First-principles data

* TlIn₇Te₄Se₁₆ (I-4): r2SCAN+rVV10 formation energy per atom -0.45 eV/atom
* defect chalcopyrite ZnGa2Te4 (I-4): r2SCAN+rVV10 magnetic moment per atom 0.00 Bohr magnetons per atom